DFT results

According to PBEsol, the (11-20) surface plane of Mn4NiAuN2 in P-6m2, hexagonal (7.0 Å film) has a workfunction of 4.31 eV.
At the PBEsol level, the (110) surface plane of TiRh8 in I4/mmm, tetragonal (22.8 Å film) shows a workfunction of 4.98 eV.
According to r2SCAN, the (11-20) surface plane of iridium trioxide (IrO3) in R-3c, rhombohedral (4.8 Å film) has a workfunction of 7.01 eV.
According to HSE06, the (010) surface plane of Ga3NAsSb in Imm2, orthorhombic (9.8 Å film) has a workfunction of 3.84 eV.
According to PBEsol, the (001) surface plane of NpS2 in P4/nmm, tetragonal (22.4 Å film) has a workfunction of 4.44 eV.
According to r2SCAN, the (0001) surface plane of BaSn3 in P6_3/mmc, hexagonal (8.1 Å film) has a workfunction of 3.63 eV.
According to r2SCAN, the (100) surface plane of CoNi2Au3Sn6 in C2/m, monoclinic (12.7 Å film) has a workfunction of 4.64 eV.
According to r2SCAN, a sheet of PtV2Te6 has a workfunction of 5.12 eV.